DFT results

We ran DFT-HSE06 on Ga substituting for Zn in Cu2ZnSiSTe3 (space group Cm) (1 in 4) and found that its substitution energy is 1.19 eV. When FeNbTa2Zr2 (space group C2/m, no. 12) is calculated with MACE-MPA-0 (machine-learned potential), the atomic volume is 18.6 Å^3/atom.